formula & symmetry & method & remark & result \\
\hline
V$_{31}$O$_{49}$ & P1 & r2SCAN & - & largest atomic magnetic moment 1.53 μB; μ_0M_s 0.00 T; unsigned degree of spin polarisation at E$_F$ 0.00 %; magnetic energy difference ΔE = E$_{other}$ − E$_{FM}$ (lowest-energy other order) -13 meV per magnetic atom \\
hollandite-type BaTi$_6$O$_{12}$ & I4/m & HSE06 & the magnetic order is undecided & largest atomic magnetic moment 0.61 μB; μ_0M_s 0.10 T; magnetic energy difference ΔE = E$_{other}$ − E$_{FM}$ (lowest-energy other order) -1 meV per magnetic atom \\
LiMgMnIn13GaAs16 & C2 & r2SCAN+rVV10 & - & largest atomic magnetic moment 4.00 μB; μ_0M_s 0.05 T; unsigned degree of spin polarisation at E$_F$ 66 %; magnetic energy difference ΔE = E$_{other}$ − E$_{FM}$ (lowest-energy other order) 45 meV per magnetic atom \\
CuNiMnO$_4$ & P4$_1$22 & r2SCAN+U & - & largest atomic magnetic moment 2.71 μB; μ_0M_s 0.66 T; magnetic energy difference ΔE = E$_{other}$ − E$_{FM}$ (lowest-energy other order) 16 meV per magnetic atom \\
Ca2MgFe(CO3)4 & P-1 & r2SCAN+U & the magnetic order is undecided & largest atomic magnetic moment 3.50 μB; μ_0M_s 0.22 T; magnetic energy difference ΔE = E$_{other}$ − E$_{FM}$ (lowest-energy other order) 0.0 meV per magnetic atom \\
TiTaN$_2$ & P$\bar{6}$m2 & r2SCAN & - & largest atomic magnetic moment 0.50 μB; μ_0M_s 0.27 T; unsigned degree of spin polarisation at E$_F$ 75 %; magnetic energy difference ΔE = E$_{other}$ − E$_{FM}$ (lowest-energy other order) 7.3 meV per magnetic atom \\
La$_3$NiInS$_7$ & P6$_3$ & r2SCAN & - & largest atomic magnetic moment 1.41 μB; μ_0M_s 0.00 T; magnetic energy difference ΔE = E$_{other}$ − E$_{FM}$ (lowest-energy other order) -14 meV per magnetic atom \\
MnNb$_2$O$_3$ & P4/mmm & PBEsol & - & largest atomic magnetic moment 2.64 μB; μ_0M_s 0.00 T; unsigned degree of spin polarisation at E$_F$ 0.00 %; magnetic energy difference ΔE = E$_{other}$ − E$_{FM}$ (lowest-energy other order) -45 meV per magnetic atom \\
Mg$_2$MnN$_2$ & Ibca & r2SCAN+rVV10 & - & largest atomic magnetic moment 3.60 μB; μ_0M_s 0.00 T; magnetic energy difference ΔE = E$_{other}$ − E$_{FM}$ (lowest-energy other order) -349 meV per magnetic atom \\
Pd$_2$VO$_6$ & P4$_2$/mnm & r2SCAN & - & largest atomic magnetic moment 0.57 μB; μ_0M_s 0.00 T; magnetic energy difference ΔE = E$_{other}$ − E$_{FM}$ (lowest-energy other order) -22 meV per magnetic atom \\
TiVN$_2$ & R$\bar{3}$m & r2SCAN & - & largest atomic magnetic moment 1.40 μB; μ_0M_s 0.00 T; unsigned degree of spin polarisation at E$_F$ 0.00 %; magnetic energy difference ΔE = E$_{other}$ − E$_{FM}$ (lowest-energy other order) -197 meV per magnetic atom \\
Ti$_3$Rh$_2$Au$_2$ & I4/mmm & r2SCAN & the magnetic order is undecided & largest atomic magnetic moment 0.64 μB; μ_0M_s 0.16 T; unsigned degree of spin polarisation at E$_F$ 13 %; magnetic energy difference ΔE = E$_{other}$ − E$_{FM}$ (lowest-energy other order) 1 meV per magnetic atom \\